First-principles data

Within r²SCAN, cubic Ti3InH in Pm-3m, #221 is found to have a zz component of the Ti electric-field-gradient tensor in its principal axis system of -2.79 ×10²¹ V/m², an asymmetry parameter of the electric field gradient at Ti of 0.24, a Ti NQCC (absolute value) of 16.7 MHz, a highest-frequency Ti NQR line of 3.55 MHz, a zz component of the In electric-field-gradient tensor in its principal axis system of 0.14 ×10²¹ V/m² and an asymmetry parameter of the electric field gradient at In of 0.00. Ca2Co2As2N in C2/m was studied in r²SCAN, where its average Bader volume of Ca equals 13.1 Å^3, its average Bader volume of Co equals 12.6 Å^3, its average Bader volume of As equals 26.3 Å^3 and its average Bader volume of N equals 14.1 Å^3. Within r²SCAN, Al$_2$Au$_2$Sn in I4/mmm, No. 139 is found to have an average Au Bader charge of -2.12 e, an average Al Bader charge of 1.87 e and an average Sn Bader charge of 0.51 e. Ba$_3$Ca$_2$Sr$_2$ in C2/m, No. 12 was studied in r²SCAN, where its fractional change in magnetic moment per fractional change in volume equals 0.01 and its modulus of hydrostatic compression equals 11.0 GPa.